First-principles data

compound, symmetry, case, theory, remark, isotropic hyperfine parameter a for zirconium-91 [MHz]
monoclinic ZrO2, P21/c, "Se on O's site, charge -1, spin 1/2, on the O site with 3 Zr at a mean 2.09 Å, about C1 symmetry, nucleus: Zr with 7 O at 2.06 to 2.29 Å, 3.13 Å from the atom with the most spin", PBEsol on HSE06 geometries, "hardly checked against measurements for such a metal; much of the isotropic part may be the PAW potential's error; the isotropic part is numerically unsure by about 3 MHz; the orbital term is left out, and may be large; the isotropic part lacks core polarization", 21.1